DFT results

According to LDA, Fe₆Ga₄Si₃Ge₅ (space group Amm2) (remark: doubtful: it includes the strain energy of another functional's geometry) has a Fe₃Ga₂Si₄–Fe₃Ga₂Ge₄ mixing energy (Cmcm endmembers as reference) of -20.60 meV/atom.